HSE06 hybrid DFT run on AgCl₃ (space group #166) (remark: without LO-TO splitting) finished: highest Γ-point phonon frequency = 295 cm-1
DFT (PBEsol) run on BaAu2O2 (space group I41/amd) finished: elastic modulus C13 = 69.74 GPa, elastic modulus C33 = 171.7 GPa, elastic modulus C44 = 2.08 GPa, Hill-averaged Poisson ratio = 0.433
DFT (PBEsol) run on Ni2SnO4 (space group Fd-3m) (remark: not the ground state) finished: Hill-averaged Poisson ratio = 0.381, polycrystalline longitudinal elastic wave velocity vl = 6.185 km s⁻¹, polycrystalline transverse sound velocity = 2.709 km s⁻¹, elastic Debye temperature θD = 410.2 K
DFT (PBEsol) run on In₂Pd₃Au (space group #38) finished: polycrystalline longitudinal elastic wave velocity vl = 3.997 km s⁻¹, polycrystalline transverse sound velocity = 1.673 km s⁻¹, elastic Debye temperature θD = 220.7 K